Calculated properties

thermal atomic layer deposition of Ru on Ru(0001) using RuH2(PF3)4, O2 and CH3OH, pulsed in that order, doses: 10 Pa for 2 s then 100 Pa for 10 s then 100 Pa for 10 s, with 5 s purges by a mean-field microkinetic model on rev-vdW-DF2 (worse than guessing on published processes) (remark: this model missed its lab check; unlimited, CVD-like growth from an endless supply of gas) => net Ru growth per cycle at 100 °C 0.31 atoms/nm²